Calculated properties

NaIrS2 (R3m) by GGA-PBEsol -> V/N 18 Å3/atom
K2YBiS4 (P2/m) by mBEEF -> V/N 27 Å3/atom
ZrRuFeSn (F-43m) by AM05 -> electronic density of states near the Fermi level (within about 0.2 eV) 0.175 states/eV per atom, mean carrier speed at the Fermi energy 2.100 10⁵ m/s
TaW3Mo4 (Pmmm), biaxially strained by -0.75% in the (100) plane by HISS -> theoretical band gap 0.0 eV
Hg2ZnSeTe2 (I-4m2) by PET-MAD-S 1.6 (machine-learned potential) -> shear modulus (VRH average) 16.50 GPa, Hill Young's modulus EH 44.01 GPa, elastic stiffness coefficient c11 69.50 GPa, elastic stiffness coefficient c12 23.25 GPa, elastic stiffness coefficient c13 38.49 GPa, elastic stiffness coefficient c33 57.83 GPa
Lu5In (P4/mmm) by HSE (remark: without LO-TO splitting) -> highest phonon wavenumber at q = 0 (without LO–TO splitting) 124 1/cm
Ta4Nb3 (I4/mmm) by MACE-MPA-0 (machine-learned potential) (remark: without LO-TO splitting) -> highest phonon wavenumber at q = 0 (without LO–TO splitting) 183 1/cm
ZrSn (Cmcm) by GGA-PBEsol (remark: without LO-TO splitting) -> highest phonon wavenumber at q = 0 (without LO–TO splitting) 218 1/cm